Calculated properties

- AgSO4 (space group P-1), +3% biaxial strain in the (010) plane: PBEsol density of states within about 0.4 eV of the Fermi level 0.310 states/eV per atom, energy relative to the unstrained cell 2.407 meV/atom, mean in-plane stress, positive in tension 0.879 GPa